DFT results

(10-11) hexagonal close-packed rhodium surface, d_slab = 6.2 Å
functional: DFT (PBE)
work function: 5.04 eV
observed: Rh (Fm-3m): work function 5.05 eV

(010) orthorhombic HfTiGe2 surface (space group Amm2, #38), d_slab = 7.6 Å
functional: DFT (PBEsol)
density of states within about 0.2 eV of the Fermi level: 0.770 states/eV per atom

CdHgTe2 (space group P-4m2)
functional: DFT (PBEsol)
density: 6.895 g/cm³
mean distance to the nearest neighbour: 2.807 Å
mean distance from Cd to its 4 nearest neighbours: 2.803 Å
mean distance from Hg to its 4 nearest neighbours: 2.819 Å

rhombohedral CoFe (space group R-3m, #166), copper dopant on an iron site, site fraction 1/16
functional: DFT (PBEsol)
lattice constant a: 2.491 Å
lattice constant c: 12.08 Å
mean distance from the doped site to its 12 nearest neighbours: 2.476 Å
change in volume per atom: -0.192 %